Compound; Symmetry; expt.; Method; Result
rhombohedral HfPdF6; R-3, No. 148; -; r²SCAN; calculated band gap 2.60 eV
rhombohedral Ga3InPd4; R3, No. 146; -; r²SCAN; "quadrupole coupling size (Ga) 26.5 MHz; highest NQR line (Ga) 13.3 MHz"
Ca2MgSb2; P21/c; -; r2SCAN+rVV10; "mean Bader basin volume (Ca) 15.9 Å³; mean Bader basin volume (Mg) 7.2 Å³; mean Bader basin volume (Sb) 54.9 Å³"
monoclinic HfY2Cs3S6; C2/m, No. 12; -; r2SCAN+rVV10; calculated band gap 0.00 eV
monoclinic PbHfAs2O8; C2/m, No. 12; -; r²SCAN; volume 15.1 Å³ per atom
tetragonal Al2AgCo; P4/mmm, No. 123; -; r²SCAN; "interband ε2 (0.5 eV) 29; interband ε2 (0.75 eV) 21; interband ε2 (1 eV) 14; interband ε2 (1.25 eV) 15; interband ε2 (1.5 eV) 14; interband ε2 (2 eV) 16"
tetragonal Nb5Si3; I4/mcm, No. 140; -; r²SCAN; states at the Fermi level 0.47 per eV per atom
monoclinic FeLa4Cl5; C2/m, No. 12; -; r2SCAN+rVV10; "field gradient Vzz (Fe) 13.3 ×10²¹ V/m²; field gradient's asymmetry (Fe) 0.76"
Ti6BiSb; Amm2; -; r²SCAN; "shear modulus 49.5 GPa; Young's modulus 129 GPa; Poisson ratio 0.30; density 7.04 g/cm³; hydrostatic bulk modulus 110 GPa; universal anisotropy index 0.33"
rhombohedral KIO3; -; KIO3 (P1): optical gap 4.02 eV (single crystal, 298 K, optical absorption edge); r²SCAN; r2SCAN gap without the coupling 2.93 eV
VWPd6; P-6m2; -; r²SCAN; formation energy -0.14 eV per atom
tetragonal Pt15ZrMg4; P4/mmm, No. 123; -; r²SCAN; resistivity times mean free path along worst axis 17.1 ×10⁻¹⁶ Ω m²
tetragonal Ru2NiYB; P4/mmm, No. 123; -; r²SCAN; "log moment slope with log volume 5.36; hydrostatic bulk modulus 189 GPa"
monoclinic Sn4AuAg; P2/m, No. 10; -; r²SCAN; "electrons per atom (filled shells, Sn 5p) 2.5; band centre from the Fermi level (filled shells, Sn 5p) -3.36 eV"
tetragonal PdCo2Ti3; P4/mmm, No. 123; -; r²SCAN; "permittivity at 633 nm (ε1) 4.9; permittivity at 633 nm (ε2) 16"
rhombohedral CdHgK2Br6; R3, No. 146; -; r2SCAN+rVV10; "energy above hull 52 meV/atom; cohesive energy 2.52 eV/atom; density 4.58 g/cm³; formation energy with spin-orbit coupling -1.233 eV/atom"